Compound	Case	Functional	Remark	Ionization energy [eV]
ordered In0.5Ga0.5S	two-dimensional structure, two layers, turned 180°, S over In	rev-vdW-DF2	doubtful	6.55
SnBiSbTe4	sheet, two layers, parallel, Te over a deeper Te	rev-vdW-DF2	doubtful	5.04
GaS	sheet, two layers, parallel, S over a hollow	PBE+D3(BJ)	-	5.98
WSeTe	two-dimensional structure, two layers, turned 180°, Te over a hollow	rSCAN	doubtful	5.49
ordered InSe0.5S0.5	two-dimensional structure, two layers, parallel, Se over S	DFT-LDA	doubtful	6.34
SnBiSbS4	two-dimensional structure, two layers, parallel, S over Sb	PBE0@PBE	doubtful	6.28
ZrS2	sheet, two layers, parallel, S over a deeper S	PBE+D3(BJ)	-	6.37
bismuth sulphide (Bi2S3)	two-dimensional structure, two layers, turned 180°, S over S	PBE+D3	-	6.41
ordered In0.5Ga0.5Se0.5Te0.5	two-dimensional structure	optB88-vdW	doubtful	6.12
SnZnTe2	sheet	r2SCAN+D3(BJ)	doubtful	5.89
In2TeSe	sheet, two layers, turned 180°, Se over Te	optB88-vdW	doubtful	4.56
gallium monoselenide (GaSe)	two-dimensional structure, two layers, turned 180°, Se over a hollow	DFT-LDA	-	5.60
BiSbSe3	two-dimensional structure, two layers, turned 180°, Se over Sb	HSE06 hybrid DFT	doubtful	5.70
BiSbSe2Te	two-dimensional structure, two layers, turned 180°, Se over Se	rVV10	-	5.63
PbHgTe2	two-dimensional structure, two layers, parallel, Te over Te	r2SCAN+rVV10	doubtful	5.31
MoSe2	sheet	DFT (PBE)	-	5.33
stannic selenide (SnSe2)	two-dimensional structure, two layers, parallel, Se over Se	PBE+D3(BJ)	-	5.93
cadmium dichloride (CdCl2)	two-dimensional structure	r2SCAN+rVV10	-	8.37
Ge2Sb2S5	two-dimensional structure	DFT-LDA	-	5.72
BiSbTe3	two-dimensional structure, two layers, parallel, Te over Sb	PBEsol+D3(BJ)	doubtful	4.82
SbGaSe2S	two-dimensional structure	PBE+D3	doubtful	5.48
CrPCl	two-dimensional structure, two layers, parallel, P over Cl	r2SCAN+rVV10	doubtful	6.79
Zn2PI	two-dimensional structure	PBE+D3(BJ)	doubtful	4.43
indium(II) sulfide (InS)	two-dimensional structure, two layers, parallel, S over In	MS2	-	6.28